Calculated properties

At the r2SCAN+D3(BJ)-ATM level, LaFrO2 (space group P6_3/mmc, no. 194) shows a static permittivity of 21.5.
At the r2SCAN level, ZrHgF6 (space group R-3, no. 148) (remark: doubtful: it relaxed to a cell whose proportions differ from the given one's by over 8%) shows a static permittivity of 9.1.
At the r2SCAN level, NaCsSeF6 (space group P312, no. 149) (-2% biaxial strain parallel to (0001)) shows a static permittivity of 12.0.
At the PBEsol level, Mg2AsN3 (space group Cmc21) shows a static permittivity of 9.2.
According to r2SCAN, TlK2RbBr4 (space group P2/m, no. 10) has a static permittivity of 7.6.
At the r2SCAN level, ScNaGeBr3Cl3 (space group P1, no. 1) shows a static permittivity of 14.5.
At the r2SCAN level, Al2Na2PoTe3 (space group Fmm2, no. 42) shows a static permittivity of 17.8.
According to PBEsol, MgCaCs2Sb2 (space group P-4m2, no. 115) has a static permittivity of 11.9.
At the r2SCAN+D3(BJ)-ATM level, ordered MgGe0.5Si0.5N2 (space group I-4, no. 82) shows a static permittivity of 8.5.
At the PBEsol level, La2Ba2O2S3 (space group C2/m, no. 12) shows a static permittivity of 16.1.
According to PBEsol, CdSrBaAs2 (space group Cmc2_1, no. 36) (in the BaSrMgAs2 lattice) (remark: doubtful) has a static permittivity of 18.4.
At the r2SCAN+D4 level, GaAsS4 (space group I-4, no. 82) shows a static permittivity of 8.5.
At the r2SCAN+D3(BJ) level, CdIn2SnO6 (space group R3) (+3% uniaxial strain along [1-100]) shows a static permittivity of 12.3.
According to r2SCAN, Cs3H2F (space group Fmmm, no. 69) has a static permittivity of 9.4.
According to r2SCAN, Sr3SeTe2 (space group Immm) has a static permittivity of 11.1.
According to PBEsol, yttrium orthoniobate (YNbO4) (space group P2/c, no. 13) has a static permittivity of 17.3.
According to PBEsol, chalcopyrite MgSiAs2 (space group I-42d) (remark: doubtful) has a static permittivity of 12.5.
At the PBEsol level, KHI2 (space group I4/mcm, no. 140) shows a static permittivity of 8.9.
At the PBEsol level, MgSrBaB2O6 (space group Cm, no. 8) shows a static permittivity of 11.9.
According to PBEsol, LiScSTe (space group R-3m, no. 166) has a static permittivity of 16.3.
At the PBEsol level, ordered YIn0.5Ga0.5N2 (space group Amm2, no. 38) (remark: doubtful) shows a static permittivity of 13.5.
According to r2SCAN+D3(BJ), PtSr2O4 (space group Cmmm, no. 65) has a static permittivity of 10.2.
At the r2SCAN level, ZrLa2CaO6 (space group R3, no. 146) (in the SrLa2ZrO6 lattice) shows a static permittivity of 23.5.
According to r2SCAN, SiGe2 (space group C2221) has a static permittivity of 22.8.
According to PBEsol, SnCaF6 (space group C2/m, no. 12) has a static permittivity of 4.9.
At the PBEsol level, InNaSe2 (space group C2, no. 5) (remark: doubtful) shows a static permittivity of 13.1.
According to PBEsol, Sr2CP2BrI (space group Cm, no. 8) has a static permittivity of 10.3.
At the LDA level, KRbAl2Te4 (space group P2/m) shows a static permittivity of 12.4.
At the N12 level, AuCu3I4 (space group P-43m, no. 215) (remark: doubtful) shows a static permittivity of 9.9.
According to PBEsol, CaS3 (space group P-421m) has a static permittivity of 20.4.
According to PBEsol, ordered Ga0.4Al0.6P0.6As0.4 (space group R3m, no. 160) (+1% biaxial strain parallel to (0001)) (remark: doubtful) has a static permittivity of 12.2.
According to r2SCAN, PbCs2Br4 (space group C2/m, no. 12) (+2% biaxial strain parallel to (010)) has a static permittivity of 12.3.